Calculated properties

formula, case, theory, remark, passivation reaction energy (negative if exothermic) exchanging atoms with O2 molecules and grey As (Fermi level at mid-gap of In0.5Ga0.5As) [eV]
"an As dangling bond (backed by one As, one Ga and one In) with O in place of the As near the interface of Al2O3 on As-terminated In0.5Ga0.5As(001)", "1.3 Å into the In0.5Ga0.5As from interface 2, the lower As-terminated (001) face of In0.5Ga0.5As against Al2O3", r²SCAN, one site in one model; the defect moves or rebonds away from this site; not checked against measurements, -1.19